DFT results

Formula, Space group, System, Method, Remark, Result
La-substituted m-phase HfO2 (P21/c) with a La cation fraction of 12.5% and a compensating O-vacancy fraction of 3.12%, -, "stress-free, one quasi-random Hf28La4O62 cell", r²SCAN, not checked against measurements, shortest edge length of the pseudo-cubic unit cell 5.198 angstrom; intermediate edge length of the pseudocubic cell 5.236 angstrom; longest pseudocubic lattice parameter 5.354 angstrom
amorphous In-Zn oxide (In:Zn = 1:1), -, "O atom (bonded to 3 In and 1 Zn; 3.61 Å from the defect) at an O vacancy holding two H (charge 0; as two H on metals; the missing O was bonded to 2 In and 1 Zn; nearest metals Zn at 1.9 Å, In at 2.0 Å, In at 2.1 Å, In at 3.1 Å and In at 3.4 Å)", r²SCAN, such values missed their lab check; a learned potential made the glass; includes a lasting rearrangement of the glass, C_Q(¹⁷O) 1.80 MHz; electric field gradient asymmetry parameter 0.24
gas-phase DEA pathway from MoCl5(OH) to the fragment anion OH⁻ and its neutral counterpart MoCl5, -, -, r2SCAN-D4//ωB97X-D3(BJ), not checked against measurements, thermodynamic threshold (T = 0 K) 0.61 eV
LiNbO3 (LN), R3c, "LiNbO3-type structure, in tension along [10-11], other stresses relaxed", r²SCAN, past the first instability in r2SCAN, "lowest phonon frequency at 9.4% tensile strain (small-supercell wavevectors, translational modes excluded, negative if imaginary) 2.56 THz"
"Zn-site-doped ZnO (P63mc, [Sc]/([Sc]+[Zn]) = 2.78%, N_Sc = 1.2×10²¹ cm⁻³)", -, "periodic array of neutral dopants, at the undoped r2SCAN lattice, no spin-orbit coupling", LAK on r2SCAN geometries, not checked against measurements, computed forbidden energy gap of the dopant-free host 1.465 eV
gaseous NbO(OH)3, -, name: trihydroxooxoniobium, PBE0-D3(BJ)//ωB97X-D3(BJ), not checked against measurements, vertical ionization energy 11.35 eV; IE_ad 10.19 eV; adiabatic EA 0.15 eV; first VDE of the corresponding monoanion 1.33 eV
dissociation of adsorbed cyclo[CH2CH2CHCHCH] into adsorbed CpH and H on the Co/Si-terminated CoSi(100) surface, -, -, r2SCAN+rVV10//rev-vdW-DF2, not checked against measurements; the slab's lower magnetic state isn't used, reaction energy for separately adsorbed reactants and products 0.41 eV
addition MoO2Cl2(g) + NH3(g) → MoO(NH2)(OH)Cl2(g), -, -, CCSD(T)//ωB97X-D3(BJ), not checked against measurements, H(products) − H(reactants) at 298 K 36.1 kJ/mol
an extra Cl atom in amorphous Ru50Ta50, -, "in one cell, at the highest saddle of the easiest endless path, with nearby atoms Ta 2.32, Ta 2.33, Ru 2.48, Ta 2.48, Ru 2.59, Ta 2.71 Å away", r²SCAN, a learned potential made the glass, Bader charge on Cl -0.89 e; approximate partial molar volume of chlorine (per atom) 17.0 Å³; maximum host-atom displacement d_max (found for tantalum) 0.90 angstrom
Al-doped rutile TiO2 with 2 Al replacing Ti and 1 O vacancy per 8 formula units, -, "lowest arrangement found, (101) film clamped to the lattice of MoO2, space group P1, the ideal rutile cell's axes", GGA-PBEsol, not checked against measurements, a-axis lattice constant 4.625 angstrom; length of lattice vector b 4.847 angstrom; unit cell parameter c 2.906 angstrom; V_f.u. 32.49 Å³; largest cell-angle deviation Δθ_max from 90° 2.6 degrees
CH3C(CH)OH on Si-terminated CoSi2(111), -, -, optB88-vdW//rev-vdW-DF2, the same calculation in rev-vdW-DF2 missed its lab check, "energy of formation from CH4(g), H2O(g) and H2(g) 2.65 eV"
reaction Ru(tmm)* → Ru(CH2C(CH)CH2)* + H* on Ru(10-15), -, tmm: trimethylenemethane, RPBE//rev-vdW-DF2, this method puts whole depositions too far uphill, reaction energy for separately adsorbed reactants and products 0.10 eV
gaseous RuOF4, -, -, r2SCAN-D4//ωB97X-D3(BJ), -, ΔE(singlet → triplet) 12.0 kJ/mol
single water molecule incorporated molecularly or as two hydroxyl groups in melt-quenched amorphous InGaZnO4 (270 K/ps), -, "at a site beside a void where it rests at charge 0 as two hydroxyls, with O bonded to Ga at 2.04 Å, In at 2.15 Å, In at 2.27 Å, and O bonded to Zn at 2.00 Å, In at 2.22 Å, In at 2.35 Å", DD-PBE0, "a learned potential made the glass; not checked against measurements, and a related check on crystals missed; one site in one model", ΔE(molecule → 2 OH) -0.31 eV
"Hf-substituted InGaZnO4 (R3m, 25% of the In sublattice, 3.1×10²¹ cm⁻³)", -, "crystal with Ga and Zn in separate layers, periodic array of neutral dopants, at the undoped r2SCAN lattice, no spin-orbit coupling", HSE06 on r2SCAN geometries, not checked against measurements, Fermi level position above the conduction band edge of the undoped host in the rigid-band approximation (RBA) at the same electron count 2.006 eV; D(E_F) for rigid bands of the pure host at matched electron density 3.2e+21 per eV per cm³
Mo_i in amorphous TiO2, -, mean over cells' lowest sites, HSE06 on r2SCAN geometries, not checked against measurements; a learned potential made the glass; charge or spin leaves the guest in some cells; an electronic state is unsure, (+4/+5) thermodynamic transition level above the valence band edge 2.84 eV; (+3/+4) thermodynamic transition level above the valence band edge 3.07 eV